Within r2SCAN meta-GGA, Y247 (Ba₄Cu₇O₁₅Y₂) is found to have an avg. Bader charge (Ba) of 1.56 e, an avg. Bader charge (Y) of 2.24 e, an avg. Bader charge (Cu) of 1.11 e and an avg. Bader charge (O) of -1.23 e.
Within r2SCAN meta-GGA, BiCs₂Tl₃ in C2/c, no. 15 is found to have an avg. Bader charge (Cs) of 0.70 e, an avg. Bader charge (Tl) of -0.23 e and an avg. Bader charge (Bi) of -0.71 e.